Calculated properties

- gaseous Bi(NH2)2⁺, singlet, cation of: diamidobismuth: ωB97X-D3(BJ) central atom–ligand distance d(Bi–N) 2.018 angstrom, nitrogen–bismuth–nitrogen angle 95 °